| Formula | System | Theory | Normal kinetic energy of the W atom at 166.67 fs [eV] | Normal kinetic energy of the W atom at 216.58 fs [eV] | Normal kinetic energy of the W atom at 272.83 fs [eV] |
|---|---|---|---|---|---|
| initially adsorbate-free W(110) slab with H added at an areal density of 7.1 nm⁻² | recoil ejection of W from the surface, outward normal kick of 11.34 eV, W site with 10 W-W and 3 W-H bonds to the surface, 1.07 Å down from the uppermost atom, 0.85 nm² surface cell at 0 K, one trajectory | r2SCAN molecular dynamics | 1.19 | 0.83 | 0.67 |